Formula	Symmetry	Theory	Result
Li$_2$MgVO$_4$	#10	r²SCAN+U	V–O nearest-neighbor distance 1.86 angstrom; Mg–O nearest-neighbor distance 2.04 angstrom; Li–O nearest-neighbor distance 2.05 angstrom
Sn$_6$SbTe$_3$Se$_2$	#12	r²SCAN+rVV10	Sn–Se nearest-neighbor distance 2.99 angstrom; Sn–Sb nearest-neighbor distance 3.03 angstrom; Sn–Te nearest-neighbor distance 3.09 angstrom
Ca$_2$Os$_2$Ge$_2$C	#12	r2SCAN	Os–C nearest-neighbor distance 1.87 angstrom; Os–Ge nearest-neighbor distance 2.46 angstrom; Ca–C nearest-neighbor distance 2.70 angstrom
Cs$_3$VBr$_6$	#167	r²SCAN+U+rVV10	V–Br nearest-neighbor distance 2.57 angstrom; Cs–Br nearest-neighbor distance 3.57 angstrom